First-principles data

crystal  space group  functional  result
monoclinic Mg5HgBr12  C2/m  r2SCAN+rVV10  nearest neighbours (Mg–Br) 2.67 Å; nearest neighbours (Hg–Br) 2.81 Å
rhombohedral ordered RbMg0.5Cd0.5Cl3  R-3m  r2SCAN+rVV10  nearest neighbours (Mg–Cl) 2.47 Å; nearest neighbours (Cd–Cl) 2.57 Å; nearest neighbours (Rb–Cl) 3.57 Å
tetragonal SrScGa  P4/nmm  r²SCAN  nearest neighbours (Sc–Ga) 2.81 Å; nearest neighbours (Sr–Ga) 3.23 Å
triclinic SrCa7Mn6Ti2O23  P1  r2SCAN+U  nearest neighbours (Ti–O) 1.75 Å; nearest neighbours (Mn–O) 1.88 Å; nearest neighbours (Ca–O) 2.31 Å; nearest neighbours (Sr–O) 2.44 Å